{"compound": "monoclinic ordered Ga₀.₁₂₅Al₀.₈₇₅As", "space_group": "C2/m", "system": "neutral interstitial Al, pure-element reservoirs, 32-atom supercell", "method": "DFT (PBE)", "remark": "doubtful: it includes the strain energy of another functional's geometry", "formation energy [eV]": 1.3}
{"compound": "rhombohedral ScAlO₃", "space_group": "R3c", "system": "neutral O vacancy, pure-element reservoirs, 40-atom supercell", "method": "DFT (PBE)", "remark": "doubtful: it includes the strain energy of another functional's geometry", "formation energy [eV]": 6.4}
{"compound": "simple cubic Ge", "system": "neutral B interstitial, pure-element reservoirs, 32-atom supercell", "method": "PET-MAD-S 1.6 (machine-learned potential)", "formation energy [eV]": 2.0}
{"compound": "rhombohedral IrCo₃GeSi₃", "space_group": "R3", "system": "neutral Si-on-Ir antisite, pure-element reservoirs, 32-atom supercell", "method": "DFT (PBE)", "formation energy [eV]": 3.2}
{"compound": "K4Na4AsPCl2", "space_group": "Pm", "system": "neutral Cl vacancy (site 2 of 2), 24-atom cell, from the pure elements", "method": "DFT (PBEsol)", "formation energy [eV]": 4.0}
{"compound": "orthorhombic RuB₂", "system": "neutral B vacancy, 24-atom supercell, Ru-rich conditions", "method": "DFT (r2SCAN)", "formation energy [eV]": 0.8}
{"compound": "GaAl5PAs5", "space_group": "P3m1", "system": "neutral P-on-Al antisite (site 2 of 5), 36-atom cell, from the pure elements", "method": "DFT (LDA)", "remark": "doubtful: it includes the strain energy of another functional's geometry", "formation energy [eV]": 1.4}
{"compound": "trigonal ordered Sc₀.₅Al₀.₅N", "space_group": "P3m1", "system": "neutral Cu interstitial, pure-element reservoirs, 36-atom supercell", "method": "PET-OMat-S (machine-learned potential)", "formation energy [eV]": 3.2}
{"compound": "tetragonal ordered Ba₀.₅Sr₀.₅TiO₃", "space_group": "P4mm", "system": "neutral Ti vacancy (site 1 of 2), pure-element reservoirs, 30-atom supercell", "method": "MACE-MPA-0+D3(BJ) (machine-learned potential)", "formation energy [eV]": 14.2}
{"compound": "Al3As2Sb", "space_group": "Imm2", "system": "neutral Sb vacancy, 30-atom cell, from the pure elements", "method": "AM05", "remark": "doubtful: it includes the strain energy of another functional's geometry", "formation energy [eV]": 3.1}
{"compound": "trigonal ordered GaSe₀.₇₅S₀.₂₅", "space_group": "P3m1", "system": "neutral S vacancy, pure-element reservoirs, 32-atom supercell", "method": "DFT (LDA)", "remark": "doubtful: it includes the strain energy of another functional's geometry", "formation energy [eV]": 3.5}
{"compound": "tetragonal ordered Hf₁.₅Ti₀.₅CN", "space_group": "P4mm", "system": "neutral N vacancy (next to 2 Hf and 4 Ti), pure-element reservoirs, 32-atom supercell", "method": "DFT (PBE)", "formation energy [eV]": 2.5}
{"compound": "Al2TeSe", "space_group": "R3m", "system": "neutral Te-on-Se antisite, 28-atom cell, from the pure elements", "method": "DFT (r2SCAN)", "remark": "doubtful: it includes the strain energy of another functional's geometry", "formation energy [eV]": 0.7}
{"compound": "NaMnAs", "space_group": "P4/nmm", "system": "neutral Na-on-As antisite, 24-atom cell, from the pure elements", "method": "DFT (r2SCAN)", "remark": "doubtful: it includes the strain energy of another functional's geometry", "formation energy [eV]": 4.6}
{"compound": "orthorhombic ordered TaW₀.₅Mo₀.₅S₄", "space_group": "Pmm2", "system": "neutral Mo-on-Ta antisite (site 1 of 2), pure-element reservoirs, 24-atom supercell", "method": "PBE+D3(BJ)", "formation energy [eV]": 0.4}
{"compound": "trigonal ordered Ge₀.₂₅Si₀.₇₅", "space_group": "P3m1", "system": "neutral Si vacancy (site 6 of 12), 48-atom supercell, Si-rich conditions", "method": "MACE-MPA-0 (machine-learned potential)", "formation energy [eV]": 2.7}
{"compound": "PbCdSeTe", "space_group": "R3m", "system": "neutral Te vacancy, 28-atom cell, from the pure elements", "method": "DFT (LDA)", "formation energy [eV]": 1.7}
{"compound": "Li2TaNbS6", "space_group": "R3", "system": "neutral Nb-on-Li antisite (site 2 of 2), 30-atom cell, from the pure elements", "method": "MACE-MPA-0 (machine-learned potential)", "formation energy [eV]": 0.0}
{"compound": "triclinic ordered Hf₀.₂₅Zr₀.₇₅O₂", "space_group": "P1", "system": "neutral Hf-on-Zr antisite (site 3 of 3), pure-element reservoirs, 36-atom supercell", "method": "vdW-DF-C09", "remark": "doubtful: it includes the strain energy of another functional's geometry", "formation energy [eV]": -0.2}
{"compound": "triclinic SnSi₂Ge₃", "space_group": "P1", "system": "neutral Ge-on-Sn antisite (site 2 of 2), pure-element reservoirs, 24-atom supercell", "method": "PET-OMat-S (machine-learned potential)", "formation energy [eV]": -0.3}
{"compound": "defect chalcopyrite CdGa₂Te₄", "system": "neutral Te vacancy, pure-element reservoirs, 35-atom supercell", "method": "PET-OMat-S (machine-learned potential)", "formation energy [eV]": 2.0}
{"compound": "Hf3NbO8", "space_group": "I-42m", "system": "neutral O vacancy (4-fold site), 24-atom cell, from the pure elements", "method": "DFT (PBEsol)", "remark": "doubtful: it includes the strain energy of another functional's geometry", "formation energy [eV]": 5.4}
{"compound": "SrAl2Si2", "space_group": "P-3m1", "system": "neutral Si-on-Al antisite, 30-atom cell, from the pure elements", "method": "DFT (PBEsol)", "formation energy [eV]": 0.5}
{"compound": "rhombohedral Li₂BiSbO₆", "space_group": "R3", "system": "neutral interstitial Sb, pure-element reservoirs, 40-atom supercell", "method": "DFT (PBEsol)", "formation energy [eV]": -2.3}
{"compound": "spinel ZnGa2O4", "space_group": "Fd-3m", "system": "neutral Zn vacancy, 28-atom cell, from the pure elements", "method": "PBEsol+D3", "remark": "doubtful: it includes the strain energy of another functional's geometry", "formation energy [eV]": 7.2}
{"compound": "rhombohedral In₄NPAs₂", "space_group": "R3m", "system": "neutral As vacancy (site 1 of 2), pure-element reservoirs, 32-atom supercell", "method": "MACE-MPA-0 (machine-learned potential)", "formation energy [eV]": 1.4}
{"compound": "WMo", "space_group": "Cmmm", "system": "neutral H interstitial, 32-atom cell, Mo-rich", "method": "DFT (PBE)", "formation energy [eV]": 0.7}
{"compound": "Ga6AlAs6Sb", "space_group": "P1", "system": "neutral Al-on-Ga antisite (site 1 of 6), 28-atom cell, from the pure elements", "method": "DFT (PBE)", "remark": "doubtful: it includes the strain energy of another functional's geometry", "formation energy [eV]": -0.2}
{"compound": "monoclinic ordered MgSe₀.₂₅Te₀.₇₅", "space_group": "Cm", "system": "neutral Cu interstitial, pure-element reservoirs, 32-atom supercell", "method": "SCAN", "remark": "doubtful: it includes the strain energy of another functional's geometry", "formation energy [eV]": 2.2}
{"compound": "rhombohedral ordered In₀.₂₅Al₀.₇₅As", "space_group": "R3m", "system": "neutral In vacancy, pure-element reservoirs, 32-atom supercell", "method": "DFT (PBE)", "remark": "doubtful", "formation energy [eV]": 2.7}
{"compound": "trigonal ordered In₀.₅Ga₀.₅N", "space_group": "P3m1", "system": "neutral N vacancy (site 3 of 6), pure-element reservoirs, 36-atom supercell", "method": "DFT (PBEsol)", "formation energy [eV]": 3.3}
{"compound": "trigonal SnSi₂CGe₂", "space_group": "P3m1", "system": "neutral Sn vacancy, pure-element reservoirs, 24-atom supercell", "method": "DFT (LDA)", "remark": "doubtful: it includes the strain energy of another functional's geometry", "formation energy [eV]": 4.0}